Computed values

HSE12s gives a cobalt dopant on a tantalum site (Co_Ta) (6-fold site) in hexagonal TaN (tantalum(III) nitride) (P-62m) (1 in 18) a N(E) within ~0.4 eV of EF of 0.110 states/eV per atom.